Calculated properties

When MoHfC in P3m1, #156 is calculated with r2SCAN meta-GGA, the electronic DOS in a window of about ±0.2 eV centered on the Fermi energy is 0.493 states/eV per atom and the mean Fermi speed is 2.184 10⁵ m/s.